First-principles data

Al3BP4 in P-4m2 by r2SCAN meta-GGA → formation energy -0.5 eV/atom
ordered Ta1.5Nb1.5Pt in Pmm2 by HSE06 hybrid DFT → volume 17 Å³/atom
tantalum phosphide in I41md by DFT-LDA → lowest optical phonon at the zone centre (negative if imaginary) 145.9 cm⁻¹
Sr4ZnCdP2As2 in Pm by MACE-MPA-0 (machine-learned potential) → volume 30 Å³/atom